Calculations on the reaction 1/2 Br2(g) → Br(surface) on initially bare Rh(100), after adsorbing 0.9 Br per nm² (1.15 nm² cell) with r2SCAN+rVV10 (remark: this method missed its lab check; its electronic state is in doubt) yield a coverage-averaged reaction energy, 0 → this coverage of -2.81 eV.
Calculations on the reaction 1/2 I2(g) → I(surface) on 1.9 I/nm² adsorbed on the initially bare 4H-SiC (11-20) surface (surface unit cell of 1.07 nm²) with rev-vdW-DF2//r2SCAN+rVV10 (remark: r2SCAN+rVV10 missed its lab check on metals) yield a coverage-averaged reaction energy, 0 → this coverage of -1.50 eV.
Calculations on the reaction 1/2 H2(g) → H(surface) on rutile SnO2(110) with 3.1 H/nm² adsorbed on the clean surface (surface unit cell of 1.29 nm²) with rev-vdW-DF2//r2SCAN+rVV10 (remark: not checked against measurements; a rebuilt layer, which a real surface needn't reach; electrons probably enter the slab's conduction band, so it's sensitive to the cell and method; sensitive to the slab's thickness) yield a coverage-averaged reaction energy, 0 → this coverage of -1.09 eV and an interval-averaged reaction energy (coverage from 1.6/nm² to the current coverage) of -0.94 eV.
With (RPA+rSE)@PBEsol//r2SCAN+rVV10, we obtain for the reaction H(surface) + HBr(g) → Br(surface) + H2(g) on Ge(100)-(2×1) passivated with one H per dimer atom, in which 1.6 H/nm² have been swapped for Br (surface unit cell of 1.28 nm²) (remark: r2SCAN+rVV10 missed its lab check on metals) a coverage-averaged reaction energy, 0 → this coverage of -0.94 eV.
With RPBE//r2SCAN+rVV10, we obtain for the reaction 1/2 F2(g) → F(surface) on initially bare W(100), after adsorbing 5.0 F per nm² (0.80 nm² cell) (remark: r2SCAN+rVV10 missed its lab check; r2SCAN+rVV10's magnetism here may be an artefact) a coverage-averaged reaction energy, 0 → this coverage of -4.31 eV and an interval-averaged reaction energy (coverage from 2.5/nm² to the current coverage) of -4.28 eV.
With rev-vdW-DF2//r2SCAN+rVV10, we obtain for the reaction HF(g) → F(surface) + 1/2 H2(g) on Si(111), with one F on each top Si atom, after adsorbing 10.4 F per nm² (1.15 nm² cell) (remark: r2SCAN+rVV10 missed its lab check on metals; a rebuilt layer, which a real surface needn't reach) a coverage-averaged reaction energy, 0 → this coverage of -1.13 eV.